First-principles data

Q: What does PBEsol+D3 give for MgZn2SSe2 in I-4m2?
A: The computed lowest direct bandgap is 1.775 eV.

Task: estimate the HSE06 result for monoclinic CsHS in P2_1/m, #11 (+1% (010) biaxial strain).
Answer: computed lowest direct bandgap 4.226 eV

Task: estimate the PBEsol result for rhombohedral NaGeP in R3m, #160.
Answer: formation enthalpy -0.30 eV atom⁻¹

Task: estimate the PET-OMAD-S (machine-learned potential) result for PdAgZn in I4mm.
Answer: Hill-averaged shear modulus G_H 40.80 GPa, Young's modulus (Voigt–Reuss–Hill average) 111.2 GPa, single-crystal elastic constant C11 176.7 GPa, single-crystal elastic constant C12 104.8 GPa, single-crystal elastic constant C13 127.0 GPa and single-crystal elastic constant C33 147.0 GPa

Task: estimate the r2SCAN result for monoclinic Na2Tl3Br5 (sodium thallium bromide) in C2/m, #12.
Answer: m_h* (harmonic average over directions) 1.039 m0

Task: estimate the r2SCAN result for tetragonal MgCd3Te4 (magnesium cadmium telluride) in I-42m, #121.
Answer: computed band gap 1.62 eV

Task: estimate the N12 result for hexagonal ScInS2 (scandium indium sulfide) in P6_3/mmc, #194 (-4.5% (0001) biaxial strain).
Answer: energy relative to the unstrained structure 33.77 meV/atom and average in-plane normal stress (+ tensile, − compressive) -5.857 GPa

Task: estimate the SG4 result for tetragonal WMoN (tungsten molybdenum nitride) in P4/nmm, #129.
Answer: V/N 11.8 Å³/atom